Simulation summary

1. (101) NiCa₃Li surface (space group Pnma), spin-restricted: r²SCAN WF 2.6 eV
2. (111) Cu₃Ni surface (space group Pm3̄m), spin-restricted: r²SCAN WF 4.9 eV
3. Sc5O (space group C2/c), (10-1) surface: r²SCAN WF 2.9 eV
4. (111̄) SnTe₅ surface (space group P2/m): r²SCAN WF 4.9 eV
5. (0001) ScCe₆O₁₂ surface (space group R3̄): r²SCAN WF 3.5 eV
6. (221) NiSc surface (space group Pm3̄m), spin-restricted: r²SCAN WF 3.4 eV
7. (021) RhLaCa₂ surface (space group Cmcm): r²SCAN WF 2.7 eV
8. (101̄) Sc₃Er₂S₆ surface (space group C2/m): r²SCAN WF 2.9 eV